Simulation summary

Task: estimate the GGA-PBE result for Ge5As3 in Pm-3m.
Answer: unit cell dimension a 5.435 angstrom

Task: estimate the EAM (force field) result for Al3Cu (010) in R-3m, #166 (7.0 Å film).
Answer: E_surf 1.18 J/m²

Task: estimate the SevenNet-0 (machine-learned potential) result for a neutral vacant O site in Ge2HfO8Zr in P422, #89 (24-atom cell, from the pure elements).
Answer: formation energy 4.22 eV

Task: estimate the GGA-PBEsol result for beta-Li3Sb (110) (6.9 Å film).
Answer: E_surf 0.66 J/m²

Q: What does GGA-PBEsol give for O12Pb2SnSr2Ti2Zr in I4mm, #107 (remark: doubtful)?
A: The hole effective mass (harmonic mean over directions) is 1.539 mₑ.

Experimentally, Bi2Te3 (R-3m) has an ionisation energy of 5.3 eV (photoemission threshold).
Q: What does r2SCAN+rVV10 give for an atomically thin sheet of rhombohedral Bi2Te3 (1 layer)?
A: The VBM depth below vacuum is 5.64 eV.

Q: What does GGA-PBEsol give for the (111) surface of YTh3 in Pm-3m (5.7 Å film)?
A: The E_surf is 1.10 J/m².

Q: What does PET-OMat-S (machine-learned potential) give for Br3CsPb in I4/mcm, #140?
A: The formation energy per atom is -1.45 eV atom⁻¹.

Q: What does PET-MAD-S 1.6 (machine-learned potential) give for Nb2W3 (010) in Fmmm, #69 (9.1 Å film)?
A: The E_surf is 2.96 J/m².

Q: What does HSE give for F3Lu (11-20) in P-3m1, #164 (3.9 Å film)?
A: The E_vac − E_CBM is 2.09 eV.

Task: estimate the GGA-PBE result for a Bi-for-Hf substitution in GeHfMg2O6 in R3, #146 (1 in 4).
Answer: total magnetization of the cell 1 Bohr magnetons and maximum local spin moment 0.189 Bohr magnetons

Q: What does HSEsol give for the (110) surface of Hg2SeTe in Pmc21 (7.8 Å film)?
A: The computed band gap is 1.22 eV.